Compound & Symmetry & Case & Theory & Remark & Calculated band gap [eV] \\
\hline
NbWTiC3 & P3m1 & - & HSE06 & - & 0.00 \\
Mg4Mn4Si3Ge & I4mm & +1.5% uniaxial strain along [110] & HISS & not the ground state & 0.00 \\
rhombohedral Sn3ZrS6Se2 & R-3m, No. 166 & - & evGW0@r2SCAN & - & 1.46 \\
hexagonal Zn3Li & P6_3/mmc, No. 194 & - & HSE06 & - & 0.00 \\
rhombohedral TlNa2PBr6 & R-3, No. 148 & - & optPBE-vdW & - & 2.00 \\
rhombohedral CuGeSbTe & R3m, No. 160 & - & HSE06 & - & 0.00 \\
Heusler SnCo2Sc & - & -1.5% equibiaxial strain in (001) & HSE06 & - & 0.00 \\
tetragonal CuKCl2 & I-42d, No. 122 & - & r2SCAN+D4 & - & 1.87 \\